Calculated properties

With r2SCAN meta-GGA, we obtain for monoclinic Na₂Te₃Zr (C2/m) a net moment of 0.00 μB per atom. With r2SCAN+rVV10, we obtain for the (11-23) surface of Ce2FeRu3 (R-3m) a surface energy of 1.84 J/m². Calculations on an interstitial Se atom (Seᵢ) in tetragonal BeN₄Si₂Zn (I4̄) with the study of a defect (r2SCAN, against HSE06's band edges) yield a defect's formation energy in mid-gap, under the growth that favours it of 9.89 eV and an interstitial's formation energy in mid-gap, from its element of 8.38 eV. Calculations on tetragonal AuSb₃Zr₂(110) (P4̄m2) with r2SCAN meta-GGA yield a surface energy of 0.97 J/m². With r2SCAN meta-GGA, we obtain for monoclinic Cu₁₃Ge₂ (C2/m) a bulk modulus of 153 GPa. Calculations on tetragonal BiO₄Sc (I4₁md) with r2SCAN+rVV10 yield an energy of formation of -2.18 eV per atom. Calculations on an interstitial Fe atom (Feᵢ) in tetragonal CdCu₂SnTe₄ (I4̄2m) with the study of a defect (r2SCAN+rVV10, against HSE06's band edges) yield a defect's formation energy in mid-gap, under the growth that favours it of 2.00 eV and an interstitial's formation energy in mid-gap, from its element of 1.90 eV. With r2SCAN meta-GGA, we obtain for rhombohedral Cd₃HgPb₂ (R3̄m) a density of 10.37 g/cm³, an energy above competing phases of 32 meV/atom, a cohesive energy of 1.52 eV/atom and a states at Fermi level of 0.42 per eV per atom. Calculations on an interstitial Co atom (Coᵢ) in hexagonal InO₁₉Ta₇ (P6̄c2) with r2SCAN, against HSE06's band edges yield a defect's deepest level, from the nearer band edge of 1.71 eV. With r2SCAN meta-GGA, we obtain for orthorhombic Mg₃Pd₃Zn₂ (Immm) a net moment of 0.00 μB per atom. With r2SCAN meta-GGA, we obtain for cubic titanium(IV) oxide (Fd3̄m) a density of 1.83 g/cm³, an energy above competing phases of 137 meV/atom and a cohesive energy of 6.64 eV/atom. Experiment gives TiO2 (phase not stated) a density of 4.26 g/cm³ (theoretical density) and a cohesive energy of 6.45 eV per atom (heats of formation). Calculations on CrB-type calcium monosilicide with r2SCAN meta-GGA yield a density of 2.39 g/cm³, an energy above competing phases of -62 meV/atom, a cohesive energy of 3.98 eV/atom and a states at Fermi level of 0.37 per eV per atom. As measured, it has a density of 2.39 g/cm³. Calculations on triclinic Bi₁₆NbO₄₈Sc₁₅ (P1) with r2SCAN meta-GGA yield a volume of 13.8 Å³ per atom. With HSE06 hybrid DFT, we obtain for monoclinic Ca₃MgO₃₂V₁₂ (C2/m) an energy of formation of -2.61 eV per atom. Calculations on monoclinic CuRhS₄ (P2₁/c) with r2SCAN meta-GGA yield a shear modulus of 56 GPa and a Young's modulus of 144 GPa. Calculations on orthorhombic Ir₃Sn₄ (Pnma) with r2SCAN meta-GGA yield a net moment of 0.00 μB per atom. With r2SCAN meta-GGA, we obtain for orthorhombic NOTi₃(103) (Imm2) a surface energy of 1.60 J/m². With r2SCAN+rVV10, we obtain for spinel cadmium aluminum selenide a density of 5.05 g/cm³, an energy above competing phases of 40 meV/atom and a cohesive energy of 3.72 eV/atom. As measured, it has a density of 5.13 g/cm³ (spinel, high-pressure phase, made at 4.5 GPa and 400 C, X-ray density). Calculations on the (110) surface of B2 MnNi (Pm-3m) with r2SCAN meta-GGA yield an adsorption energy of H by r2SCAN of -0.72 eV, an adsorption energy of N by r2SCAN of -0.49 eV and an adsorption energy of H less that of N by r2SCAN of -0.23 eV. With r2SCAN meta-GGA, we obtain for orthorhombic Co₂O₄Sr (Pmmn) a bulk modulus of 157 GPa. Calculations on triclinic Ca₁₆CuO₃₂Si₇ (P1) with HSE06 hybrid DFT yield a computed band gap of 1.92 eV. Calculations on hexagonal GaN₃Zr₄(101̄2) (P6₃/mmc) with r2SCAN meta-GGA yield a work function of 3.05 eV. With r2SCAN meta-GGA, we obtain for a neutral S vacancy (VS) in cubic NaPd₃S₄ (Pm3̄n) (S-rich conditions) a defect formation energy of 1.28 eV. Calculations on orthorhombic AlBa₂Ge₂ (Ibam) with r2SCAN meta-GGA yield a volume of 32.2 Å³ per atom.